First-principles data

Q: What does TM give for Ca2Au [I4/mmm] (fixed Ca2Rh cell)?
A: The computed energy band gap is 0.00 eV.

Task: estimate the LAK result for Mg2Ga [P4/nmm] (on the lattice of Mg2Si).
Answer: computed energy band gap 0.00 eV

Q: What does PBEsol give for SrCaPb2TeS3 [Pm] (fixed SrCaSn2TeS3 cell)?
A: The computed energy band gap is 1.52 eV.

Task: estimate the mTASK result for In5AlP4As2 [P3m1].
Answer: computed energy band gap 1.67 eV

Q: What does HSE12 give for Ga4AsPSb2 [I-4]?
A: The computed energy band gap is 1.58 eV.

Task: estimate the HSE06 result for Sn2SeTe [Pmm2].
Answer: computed energy band gap 0.00 eV

Q: What does rev-vdW-DF2 give for Ta3Ru [Fm-3m] (fixed Ta3Nb cell)?
A: The computed energy band gap is 0.00 eV.

Task: estimate the PBEsol result for Mn3Si [Pm-3m].
Answer: computed energy band gap 0.00 eV
When Mn3Si (Fm-3m) is measured, the band gap is 0 eV (metallic, no gap).

Task: estimate the r2SCAN0 result for Ba4Pb2BiAsSb2 [Pm].
Answer: computed energy band gap 1.17 eV

Task: estimate the PBEsol result for BaCu2GeS3Se [P1] ((100) biaxial strain, ε = -1%).
Answer: computed energy band gap 0.75 eV

Q: What does rev-vdW-DF2 give for W4C3 [I4/mmm]?
A: The computed energy band gap is 0.00 eV.

Q: What does r²SCAN give for GaAl4P2As3 [R3m]?
A: The computed energy band gap is 1.59 eV.

Task: estimate the HSE06 result for MgHfPd2 [P4/mmm].
Answer: computed energy band gap 0.00 eV

Task: estimate the WC result for NbRuIr [P6_3/mmc].
Answer: computed energy band gap 0.00 eV

Task: estimate the PBEsol result for layered perovskite strontium pyroniobate [Cmc2_1].
Answer: computed energy band gap 2.70 eV
In the lab, it shows a band gap of 3.9 eV (layered perovskite).

Task: estimate the TPSS result for BaCaN12 [Pm].
Answer: computed energy band gap 3.92 eV

Q: What does LDA give for zinc-blende mercuric selenide [F-43m] (uniaxial strain ∥ [111]: -1.5%, transverse dimensions constant)?
A: The computed energy band gap is 0.00 eV.
As measured, unstrained HgSe (F-43m) has a band gap of 0.0 eV (zero-gap material).

Task: estimate the PBEsol result for MgGa2O4 [Cmcm].
Answer: computed energy band gap 2.80 eV

Task: estimate the HSE06 result for Ag2MgSiO4 [I-42m].
Answer: computed energy band gap 2.31 eV

Task: estimate the HISS result for In2ZnSiN4 [Pm].
Answer: computed energy band gap 2.47 eV

Q: What does TASK give for MgZn4Se2Te3 [R3m] (uniaxially strained by +2% along [1-100])?
A: The computed energy band gap is 1.86 eV.

Task: estimate the PBEsol result for La2PtAl3 [R-3m] (under 2 GPa).
Answer: computed energy band gap 0.00 eV

Task: estimate the PBEsol result for W3Cu [Pm-3n] (fixed W3Al cell).
Answer: computed energy band gap 0.00 eV

Task: estimate the r²SCAN result for Y4Al3GaO12 [P-1].
Answer: computed energy band gap 6.33 eV